Calculated properties

Q: What does HSE06 on r²SCAN geometries give for an O atom (bonded to 3 In; 3.35 Å from the defect) at interstitial H (charge -1; as H on metal; nearest metals Zn at 1.6 Å, In at 2.0 Å, Zn at 3.2 Å, Zn at 3.3 Å and In at 3.7 Å) in amorphous InGaZnO4 of low density (5.53 g/cm³) (remark: such values missed their lab check; a learned potential made the glass; usually not the lowest form at this charge)?
A: The ¹⁷O quadrupolar coupling constant C_Q is 3.69 MHz.